Relaxed structures from a DFT study of a free-standing 0.49 nm diameter [2-1-10] nanowire of Pd2Al3 (P-3m1); 5 atoms per repeat

They can include metastable forms, forms that only their symmetry keeps from distorting, and reference structures, such as a clean host or a free molecule. Many lattices were held, and may come from another functional.

A wire (3 Al and 2 Pd atoms), relaxed in PBEsol:
5
Lattice="4.2184 0 0 0 15.1 0 0 -7.55 13.077" pbc="T F F"
Al 0.017 4.629 4.94
Pd 2.126 3.607 5.785
Al 0.016 2.281 6.07
Pd 0.019 4.296 7.457
Al 2.127 4.061 8.44

A wire (3 Al and 2 Pd atoms), relaxed in r2SCAN:
5
Lattice="4.2184 0 0 0 15.1 0 0 -7.55 13.077" pbc="T F F"
Al 0 4.584 4.922
Pd 2.109 3.588 5.789
Al 0 2.265 6.077
Pd 0 4.298 7.453
Al 2.109 4.14 8.452
